At the PBEsol level, a (10-10)-oriented surface of Ta2PtAl3 intermetallic (P63/mmc, hexagonal) (13.4 Å thick) shows a calculated band gap of 0.0 eV.
According to r2SCAN+rVV10, CaSc4Zn5 intermetallic (P4/mmm, tetragonal) (remark: doubtful: it includes the strain energy of another functional's geometry) has an energy of formation of -0.4 eV per atom.
At the PBEsol level, a (010)-oriented surface of Cd2ZnSe3 (cadmium zinc selenide) (Imm2, orthorhombic) (12.6 Å thick) shows an electron affinity of 4.4 eV.
At the r2SCAN level, BaCaMn2O5 (P4/mmm) (remark: not the ground state) shows a lattice constant a of 3.877 Å, a lattice constant c of 7.543 Å, a density of 5.380 g/cm³, a mean distance to the nearest neighbour of 2.103 Å and a mean distance from Mn to its 5 nearest neighbours of 1.962 Å.
According to r2SCAN+SOC, PtCuAl intermetallic (P-3m1, trigonal) (remark: doubtful: it includes the strain energy of another functional's geometry) has an energy of formation of -0.7 eV per atom.
According to HSE06, a (11-20)-oriented surface of Hf3N4 (hafnium(IV) nitride) (R-3m, rhombohedral) (5.1 Å thick) has an electron affinity of 2.3 eV.
At the PBEsol level, Ni2Mn3O8 (C2/m) shows a calculated widest gap near the Fermi level of 0.299 eV and a calculated gap between filled and empty levels of 0.299 eV.
According to GAM, a (11-20)-oriented surface of SrZn2 intermetallic (P63/mmc, hexagonal) (8.7 Å thick) has a work function of 3.1 eV.